Task: estimate the ωB97M-V/SMD//B3LYP-D4 result for the aqueous cleavage of the Si-O bond of Si(SiH3)3-OH (a cluster model of silicon) by OH⁻ (3 further explicit waters, etchant at 1 mol/L, associative path) (remark: this method missed its lab check).
Answer: gas-phase electronic contribution to the activation free energy at 25 °C 26.0 kJ mol⁻¹, solvation contribution to the Gibbs free energy of activation (implicit solvent, 25 °C) 11.9 kJ mol⁻¹, ΔZPVE term in ΔG‡ (25 °C) 2.5 kJ mol⁻¹, thermal enthalpy correction to ΔG‡ (excluding ZPE) at 25 °C -6.2 kJ mol⁻¹ and contribution of the entropy of activation to ΔG‡ at 25 °C (−TΔS‡) 18.2 kJ mol⁻¹

Q: What does ωB97M-V/SMD//B3LYP-D4 give for the aqueous cleavage of the Ge-N bond of GeF3-NH2 (a cluster model of the oxidised surface of a nitride of Ge) by HF2⁻ (3 further explicit waters, etchant at 1 mol/L, associative path) (remark: this method missed its lab check; another path, with a much lower barrier, may be taken instead)?
A: The gas-phase electronic contribution to the activation free energy at 25 °C is 42.1 kJ mol⁻¹, the solvation contribution to the Gibbs free energy of activation (implicit solvent, 25 °C) is 41.9 kJ mol⁻¹, the ΔZPVE term in ΔG‡ (25 °C) is -8.2 kJ mol⁻¹, the thermal enthalpy correction to ΔG‡ (excluding ZPE) at 25 °C is 3.0 kJ mol⁻¹ and the contribution of the entropy of activation to ΔG‡ at 25 °C (−TΔS‡) is -10.0 kJ mol⁻¹.